Computed values

crystal, case, functional, remark, "log10 of the reaction probability per collision from the gas (300 °C, if the layer doesn't block it)"
the reaction H2O2* → 2 OH* on Mo(110) precovered with 10.7 O per nm², 1.12 nm² cell, harmonic transition-state theory on optB88-vdW//rev-vdW-DF2, "the same calculation in rev-vdW-DF2 missed its lab check on clean surfaces' barriers; the layer has a lower arrangement that the search missed; any barrier to entering the layer is left out; no saddle, as the path falls straight to the products", 0.0
"H elimination from adsorbed Ru(C6H6)(chd), giving Ru(cyclo[CCHCHCHCHCH])(chd)* and H*, on Ru(0001) at a CO precoverage of 7.5 nm⁻²", "1.59 nm² cell, chd: 1,3-cyclohexadiene", harmonic transition-state theory on r2SCAN+rVV10//rev-vdW-DF2, the same calculation in rev-vdW-DF2 missed its lab check on clean surfaces' barriers; any barrier to entering the layer is left out, 0.0